DFT results

With r2SCAN, we obtain for Mo substituting for Al at the Σ5 (310)[001] symmetric tilt grain boundary in θ-CuAl2 (2.2 solute atoms per nm²) (remark: may include another fault beside the boundary) a d_min(Mo-Al) of 2.60 Å, a d_min(Mo-Cu) of 2.73 Å, a net atomic charge of the Mo solute from Bader analysis of -1.58 e and an expansion normal to the boundary relative to the clean boundary of -0.02 Å.